1. Zn2GeSiP4 [I-4, No. 82]: AFQMC on cohesion (against r2SCAN) AFQMC correction to the cohesive energy 0.05 eV per atom
2. Ni4Ir [I4/mmm]: r²SCAN E_form 0.06 eV per atom